Calculated properties

Formula & Space group & Theory & Result \\
\hline
Ir2 Sc3 Zn3 & No. 189 & r2SCAN & heat of formation -0.6 eV atom⁻¹ \\
Co1 O4 Zn2 & No. 91 & r2SCAN+U & K/G 2.68; longitudinal acoustic velocity 6.82 km/s; transverse speed of sound 3.41 km/s; average elastic wave velocity vm 3.82 km/s; Debye temp. 527 K; minimum lattice contribution to the thermal conductivity 1.6 W m-1 K-1 \\